Calculated properties

1. GeTeSe (Se fraction 0.378) [No. 160], random solid solution: r2SCAN+rVV10 mixing energy 11.1 meV/atom, interaction parameter 0.094 eV per shared site, density 5.86 g/cm³, volume above Vegard's law 1.0 %
2. Sr2Bi3 [Pnna], (100) surface, ending in half a plane of Bi over 2 Sr: r2SCAN+rVV10 work function 2.96 eV